Calculated properties

formula  space group  system  functional  remark  result
YSc₄(110)  #87  10.4 Å film  WC  doubtful: it includes the strain energy of another functional's geometry  surface formation energy 1.3 J m⁻²
Ga₃B₅N₄As₄  #8  -  DFT (PBEsol)  doubtful  electronic density of states near the Fermi level (within about 0.4 eV) 0.117 states/eV per atom
BaSrLa2Ni2O8  Amm2  -  PET-OMAD-S (machine-learned potential)  -  bulk modulus K 132 GPa
Cs₂NaScH₆  -  film with its surfaces parallel to the (110) planes, about 9 Å thick, with I for the outermost H  DFT (PBEsol)  -  work function Φ 3.1 eV
L10 PtMn  -  Mg_Mn, 1 in 16  hybrid DFT (HSE06)  -  substitutional energy -0.2 eV
Sr2Ag2Ga  C2/c  (100) surface, 10.0 Å film  hybrid DFT (HSE06)  -  work function Φ 2.5 eV
InSbSe₃  -  Pb_In in a sheet, 25% Pb  HSEsol  doubtful  computed largest gap near EF 0.636 eV; net magnetic moment of the simulation cell (spin only) 0.500 μB; largest on-site spin moment 0.071 μB
Zr₄Ag₄Si₃Ge₅  #107  -  DFT (PBEsol)  -  electronic density of states near the Fermi level (within about 0.4 eV) 0.389 states/eV per atom; formation energy referenced to the P4/nmm phases of ZrAgGe₂ and ZrAgSi₂ 8.595 meV/atom
Pb₂SrCaTe₄  #10  -  hybrid DFT (HSE06)  -  V/N 35 Å^3/atom
BeZnS₂(010)  #8  7.2 Å film  hybrid DFT (HSE06)  -  surface formation energy 0.5 J m⁻²
MgCdZnSe₃(010)  #44  4.2 Å film  HISS  -  CBM depth below vacuum 3.3 eV
Fe5CoNi4  P4/mmm  -  hybrid DFT (HSE06)  doubtful: it includes the strain energy of another functional's geometry  formation energy from the elements -0.1 eV/atom
Mg₆Ir₂Ag  #164  -  MACE-MPA-0 (machine-learned potential)  without LO-TO splitting  top zone-centre optical mode 312 cm⁻¹
Sc5Ni2Sn  Fmmm  Co substituting for Ni, 1 in 8  MS1  -  electronic density of states near the Fermi level (within about 0.4 eV) 1.095 states/eV per atom
VWIr2  P4/mmm  neutral Ir vacancy, 32-atom cell  DFT (r2SCAN)  -  electronic density of states near the Fermi level (within about 0.4 eV) 0.740 states/eV per atom
AgCu₂Cl₄  #111  neutral V_Ag, 28-atom cell, from the pure elements  DFT (PBEsol)  doubtful  energy of formation 0.6 eV